Simulation summary

r2SCAN+rVV10 gives a freestanding (111)-oriented Hf0.5Zr0.5O2 thin film 5 cation layers thick, cut from the ferroelectric orthorhombic Pca2_1 phase (1×2 slab, polar along c, layer-by-layer Hf/Zr ordering, each 91 Å² cell carrying 3 added OH⁻ on its positive face and as many H⁺ on its negative face) (remark: not checked against measurements) an average bond length of 2-fold coordinated O at the positive polar surface of 2.03 Å, a mean Bader charge of 2-coordinate oxygen at the positively polarised face of -1.28 e, an average bond length of 3-fold coordinated O at the positive polar surface of 2.18 Å, a mean Bader charge of 3-coordinate oxygen at the positively polarised face of -1.33 e, an average bond length of 4-fold coordinated O at the positive polar surface of 2.18 Å and a mean Bader charge of 4-coordinate oxygen at the positively polarised face of -1.34 e. r2SCAN+rVV10 gives a vacuum-separated ZrO2 (210) slab containing 7 cation planes and constructed from the antipolar orthorhombic structure (space group Pbca) (indices defined for lattice constants 10.1, 5.3, 5.1 Å, nothing adsorbed) (remark: not checked against measurements) an average bond length of 2-fold coordinated O at the surface with the higher vacuum level of 2.01 Å, an average Bader charge of O bonded to 2 cations at the surface with the higher vacuum level of -1.27 e, an average bond length of 3-fold coordinated O at the surface with the higher vacuum level of 2.16 Å and an average Bader charge of O bonded to 3 cations at the surface with the higher vacuum level of -1.32 e. r2SCAN+rVV10 gives a free-standing (001) film of 4 cation layers cut from tetragonal (P42/nmc) HfO2 (indexed on a 3.6 × 3.6 × 5.2 Å cell, with 2 H2O taken up on each face per 25 Å² cell) (remark: not checked against measurements; the film left that phase as it relaxed, and what it became depends on the search) an average metal–oxygen bond distance for surface O bonded to 2 cations of 2.01 Å, an avg. Bader charge of surface O (CN = 2) of -1.26 e, an average metal–oxygen bond distance for surface O bonded to 3 cations of 2.12 Å, an avg. Bader charge of surface O (CN = 3) of -1.34 e, a ⟨M–OH⟩ bond length for surface OH shared by 2 metal centers of 2.19 Å and an average Bader charge on surface OH groups coordinated to 2 metal atoms of -0.70 e.